PET-OMat-S (machine-learned potential) gives Rb2NiS2 (Immm) an energy of formation of -0.8 eV per atom.

HSE predicts that hafnium nickel boride (HfNi2B2) (I4/mmm, no. 139) (remark: doubtful: it includes the strain energy of another functional's geometry) has an energy of formation of -0.6 eV per atom.

WC predicts that niobium nickel silicide (NbNiSi) (Pnma, no. 62) (remark: doubtful: it includes the strain energy of another functional's geometry) has an energy of formation of -0.8 eV per atom.

GGA-PBEsol predicts that VNi2Si3 (P-4m2) has an energy of formation of -0.4 eV per atom.

When Rb2TiBr6 (Fm-3m) is measured, the formation enthalpy is -1517 kJ/mol. HSE predicts that rubidium hexabromotitanate(IV) (Fm-3m, no. 225) has an energy of formation of -1.7 eV per atom.

MACE-MPA-0 (machine-learned potential) predicts that Ag3Cu4 intermetallic (R-3m, no. 166) has an energy of formation of 0.1 eV per atom.

HSE predicts that Ca2Au2Zn intermetallic (P4/mbm, no. 127) (remark: doubtful: it includes the strain energy of another functional's geometry) has an energy of formation of -0.6 eV per atom.

r²SCAN+D3(BJ) predicts that Ga3Al2N2P3 (I-4m2) has an energy of formation of -0.6 eV per atom.

HSE gives Mg8S3O2SeTe2 (Pmm2, no. 25) (remark: doubtful: it includes the strain energy of another functional's geometry) an energy of formation of -1.5 eV per atom.

DFT-LDA gives Ga6PSb4As (C2) (remark: doubtful: it includes the strain energy of another functional's geometry) an energy of formation of -0.2 eV per atom.

vdW-DF-C09 predicts that MnCo4Al5 (P4/mmm) (remark: doubtful: it includes the strain energy of another functional's geometry) has an energy of formation of -0.5 eV per atom.

r²SCAN+SOC gives zirconium niobium nitride (ZrNb2N) (P4/nmm, no. 129) an energy of formation of -0.9 eV per atom.

DFT-LDA predicts that LaYAgAl intermetallic (P4mm, no. 99) (remark: doubtful: it includes the strain energy of another functional's geometry) has an energy of formation of -0.3 eV per atom.

DFT-LDA predicts that TiFeIrGa intermetallic (F-43m, no. 216) (remark: doubtful: it includes the strain energy of another functional's geometry) has an energy of formation of -0.7 eV per atom.

r²SCAN predicts that cobalt aluminum boride (Co3Al2B2) (Cmmm, no. 65) (remark: doubtful: it includes the strain energy of another functional's geometry) has an energy of formation of -0.4 eV per atom.

PET-OMat-S (machine-learned potential) gives Ca6Sb5P (P31m, no. 157) an energy of formation of -0.9 eV per atom.

vdW-DF-C09 predicts that a two-dimensional structure of BiIn2Sb3Te9 (Cm, no. 8) (1 layer thick) (remark: doubtful: it includes the strain energy of another functional's geometry) has an energy of formation of -0.1 eV per atom.

DFT-LDA gives niobium telluride (NbTe5) (Cmcm, no. 63) (remark: doubtful: it includes the strain energy of another functional's geometry) an energy of formation of -0.2 eV per atom.

SevenNet-l3i5 (machine-learned potential) predicts that BaSrPt2In4 (P-1) has an energy of formation of -0.7 eV per atom.

TM predicts that a sheet of Ni2SnTe2 (P63/mmc) (1 layer) (remark: doubtful: it includes the strain energy of another functional's geometry) has an energy of formation of -0.3 eV per atom.

PET-OMat-S (machine-learned potential) gives ScNiCu intermetallic (I4mm, no. 107) an energy of formation of -0.3 eV per atom.

SevenNet-l3i5 (machine-learned potential) predicts that Ba4SnF10 (I4/m) has an energy of formation of -3.6 eV per atom.

PET-OMat-S (machine-learned potential) predicts that tantalum niobium carbide (Ta7NbC4) (Pm, no. 6) has an energy of formation of -0.6 eV per atom.

PET-OMat-S (machine-learned potential) gives TiIr2In intermetallic (I4/mmm, no. 139) an energy of formation of -0.5 eV per atom.